crystal & space group & case & method & result \\
\hline
FeNi$_3$ & P4/mmm & (110)-oriented surface, 5.2 Å thin film & r²SCAN & electron work function 4.8 eV \\
Y$_2$SSe$_2$ & Immm & - & GGA-PBEsol & effective mass of electrons 0.39 m_e \\
MnTlCs$_2$Cl$_6$ & Fm$\bar{3}$m & (110)-oriented surface, 11.2 Å thin film & r²SCAN+rVV10 & electron work function 5.6 eV \\
AlRh$_2$Mg & P4/mmm & cadmium replacing magnesium, 1 out of 8 & HSE06 & electronic DOS in a window of about ±0.4 eV centered on the Fermi energy 0.240 states/eV per atom \\